Computed values

Compound  Symmetry  Case  Method  Remark  Result  lab value
Cu3CS4  #121  uniaxial strain ε = +0.5% along [001]  r2SCAN  -  energy relative to the unstrained cell 0.109 meV/atom; uniaxial stress, positive in tension 0.381 GPa  -
Nb2Co2GaP  I-42d  -  MACE-MPA-0 (machine-learned potential)  -  shear modulus (Hill average) 51.95 GPa; Young's modulus (Hill average) 141.2 GPa; elastic constant C11 254.0 GPa; elastic constant C12 116.3 GPa; elastic constant C13 130.6 GPa; elastic constant C33 238.4 GPa  -
NbVF6  #139  -  PBEsol  -  energy of formation -2.79 eV per atom  -
TePCl  #156  -  HSE06+D3  -  density 4.364 g/cm³; mean distance to the nearest neighbour 2.647 Å; lattice constant a 3.743 Å; lattice constant c 6.086 Å; mean distance from the P site to its 6 nearest neighbours 2.652 Å  -
In2AlGaSe4  P1  -1.6% biaxial strain in the (010) plane  HSE06  -  theoretical smallest direct gap 1.254 eV  -
CrAl2  #191  -  OFR2  doubtful  mean Fermi velocity 2.343 10⁵ m/s  -
Sc4RuFe  #97  pressurized to 4 GPa  HSE06  -  bulk modulus 111 GPa  -
NbRu2Li  #225  fixed NbRu2Zn cell  r2SCAN  -  bulk modulus 168 GPa  -
Na2HF  #123  -  HSE06  -  energy of formation -1.52 eV per atom  -
TaWMo2Co12  #187  -  MACE-MPA-0 (machine-learned potential)  -  volume 11.7 Å³ per atom  -
Ag2ZnSiS4  #7  -  r2SCAN  -  theoretical band gap 2.25 eV  optical gap = 3.28 eV
rhombohedral LaCrO3  -  -  HSE06  -  net moment 0.00 μB per atom  -